{"formula": "monoclinic PdIBr", "sg": "P2_1/c, no. 14", "xc": "r2SCAN+rVV10", "energy separation between the two highest valence bands [eV]": 0.09}
{"formula": "rhombohedral cesium magnesium zinc chloride Cs2MgZnCl6", "sg": "R-3m, no. 166", "xc": "r2SCAN+rVV10", "energy separation between the two highest valence bands [eV]": 0.02}
{"formula": "trigonal rubidium palladium selenide RbPd2Se3", "sg": "P-3m1, no. 164", "xc": "r2SCAN+rVV10", "energy separation between the two highest valence bands [eV]": 0.06}
{"formula": "orthorhombic sodium tetrachloromercurate(II)", "sg": "Cmmm, no. 65", "xc": "r2SCAN+rVV10", "energy separation between the two highest valence bands [eV]": 0.00}